{"compound": "ordered Ba₂AsCl₀.₅I₀.₅", "space_group": "P2/m", "system": "neutral missing Cl atom, 32-site supercell", "method": "HLE16", "total spin moment ms of the cell [Bohr magnetons]": 0.997, "largest atomic spin magnetic moment [Bohr magnetons]": 0.020}
{"compound": "Li₂ZnSnSe₄", "space_group": "Pc", "system": "Pb-for-Li substitution (site 1 of 2), sublattice concentration 1/8", "method": "DFT (r2SCAN)", "total spin moment ms of the cell [Bohr magnetons]": 1, "largest atomic spin magnetic moment [Bohr magnetons]": 0.166}
{"compound": "KH2N", "space_group": "P21212", "system": "neutral H vacancy, 32-atom cell", "method": "DFT (LDA)", "total spin moment ms of the cell [Bohr magnetons]": 1, "largest atomic spin magnetic moment [Bohr magnetons]": 0.535}
{"compound": "Ga8Se5S3", "space_group": "P3m1", "system": "Si substituting for Ga (site 3 of 8), 4.17% Si", "method": "r²SCAN+D3(BJ)", "remark": "doubtful", "total spin moment ms of the cell [Bohr magnetons]": 0.000, "largest atomic spin magnetic moment [Bohr magnetons]": 0.000}
{"compound": "SnGe₅", "space_group": "P3m1", "system": "neutral missing Ge atom (site 7 of 10), 48-site supercell", "method": "DFT (PBEsol)", "remark": "doubtful", "total spin moment ms of the cell [Bohr magnetons]": 0.209, "largest atomic spin magnetic moment [Bohr magnetons]": 0.026}
{"compound": "CsO₄Br", "space_group": "I4₁/amd", "system": "neutral missing Br atom, 24-site supercell", "method": "SCAN", "remark": "doubtful: the run may have ended in a false, metastable or unconverged electronic or spin state", "total spin moment ms of the cell [Bohr magnetons]": 3, "largest atomic spin magnetic moment [Bohr magnetons]": 0.628}
{"compound": "diindium trisulfide", "space_group": "I4₁/amd", "system": "Ge-for-In substitution (site 1 of 3), sublattice concentration 1/16", "method": "DFT (r2SCAN)", "remark": "doubtful", "total spin moment ms of the cell [Bohr magnetons]": 0.111, "largest atomic spin magnetic moment [Bohr magnetons]": 0.023}
{"compound": "Na2CaGeBr6", "space_group": "R3", "system": "Se substituting for Br (site 1 of 2), 1 in 18", "method": "DFT (r2SCAN)", "total spin moment ms of the cell [Bohr magnetons]": 1, "largest atomic spin magnetic moment [Bohr magnetons]": 0.232}
{"compound": "Zn2SiO4", "space_group": "R-3", "system": "Sb substituting for Zn (site 2 of 2), 1 in 12", "method": "TASK", "total spin moment ms of the cell [Bohr magnetons]": 0.996}
{"compound": "β-UNiO₄", "system": "neutral missing O atom (next to 2 Ni and 1 U), 24-site supercell", "method": "DFT (PBEsol)", "remark": "doubtful: the moment doesn't fit the electron count, so bands are partly filled on this k-mesh", "total spin moment ms of the cell [Bohr magnetons]": 2.667, "largest atomic spin magnetic moment [Bohr magnetons]": 1.333}
{"compound": "ordered Cd₀.₂₅Zn₀.₇₅S₀.₅Te₀.₅", "space_group": "P3m1", "system": "Sb-for-Te substitution (site 1 of 2), sublattice concentration 1/8", "method": "DFT (LDA)", "remark": "doubtful: the moment doesn't fit the electron count, so bands are partly filled on this k-mesh", "total spin moment ms of the cell [Bohr magnetons]": 0.555, "largest atomic spin magnetic moment [Bohr magnetons]": 0.215}
{"compound": "CrPd₁₄Ag", "space_group": "P4/mmm", "system": "neutral missing Pd atom (site 1 of 5), 32-site supercell", "method": "DFT (r2SCAN)", "remark": "doubtful", "total spin moment ms of the cell [Bohr magnetons]": 1.513}